With RPBE at r2SCAN's lattice, we obtain for the vacancy-N pair (VO–NO) in wurtzite ZnO in P6_3mc (charge -1, Cs symmetry, local vibrational mode: the highest of 3) (remark: its lab check passed, but had no case like this) a vibrational frequency in the harmonic approximation of 629 cm^-1.
Calculations on an interstitial S atom beneath the Ir(111) surface (1.7 sulfur atoms per nm², in the most stable of the sites lying up to 2.15 Å under the surface) with rev-vdW-DF2 (remark: metastable, as a structure with a displaced host atom lies lower) yield a maximum displacement of the host atoms of 1.17 angstrom and a host-lattice strain energy of 4.82 eV.
Calculations on Nb-substituted InGaZnO4 (R3m, 25% of the Ga sublattice, 3.1×10²¹ cm⁻³) (gallium and zinc occupying different crystal layers, neutral dopant superlattice, r2SCAN cell parameters of the undoped host, site symmetry m (C_s), SOC excluded) with HSE06 on r2SCAN geometries (remark: this method missed its lab check; another form is close in energy, and other methods may prefer it) yield a computed energy gap change due to doping, between the band edges of host character of -0.056 eV.
Calculations on the reaction Ru(CH3)Cp(CO)* → Ru(CH3)(CO)* + (Cp)* on Ru(0001) with optB88-vdW//rev-vdW-DF2 (remark: the same calculation in rev-vdW-DF2 missed its lab check; DFT didn't follow the whole path) yield a transition-state energy relative to the adsorbed reactant of 0.57 eV.
With r2SCAN on PBEsol geometries, we obtain for randomly placed Si atoms on Ta sites in TaN in P-6m2 (11.8 per 100 lattice sites, or 24% of the Ta sites) (remark: many defects may have changed form on relaxing) a DOS at E_F of 0.17 states/(eV atom).
Calculations on Ga on Cu's site in Cu2O in Pn-3m with r2SCAN with HSE06 band edges (remark: a further charge may be stable; a charge may not be stable) yield a q_max (stable charge states) of 2 e.
Calculations on Pt replacing Si (PtSi) in β-Si3N4 (charge state -4, off-center Pt, free-carrier scattering neglected, defect concentration 1×10²⁰ cm⁻³, directionally averaged) with HSE06 (partly with r2SCAN force constants) + T-matrix and Boltzmann transport (remark: the same calculation in r2SCAN missed its lab check on dopants that give free carriers; the defect's scattering is probably a little low; this method makes the pure crystal's conductivity far too high) yield a lattice thermal conductivity (T = 300 K, boundary mean free path Λ_b = 20 nm) of 13.9 W/m-K, a lattice thermal conductivity (T = 300 K, boundary mean free path Λ_b = 100 nm) of 21.6 W/m-K and a lattice thermal conductivity (T = 300 K, boundary mean free path Λ_b = 1000 nm) of 28.5 W/m-K.
With r2SCAN+rVV10, we obtain for a single sulfur atom on a suspended graphene membrane with one six-membered ring removed and the 6 pore-rim atoms replaced by nitrogen (remark: barely checked against measurements) a binding energy E_b at the lowest-energy site (with respect to the isolated atom, positive for binding) of 1.78 eV.